First-principles data

compound  space group  functional  ratio of bulk to shear moduli (K/G)  longitudinal sound velocity [km s⁻¹]  speed of sound (transverse waves) [km s⁻¹]  Debye sound velocity v_D [km s⁻¹]  T_D [K]  minimum lattice thermal conductivity κ_min [W/(m K)]
triclinic BaLaMnNbO6  #1  r²SCAN+U  2.24  5.91  3.13  3.49  435  1.2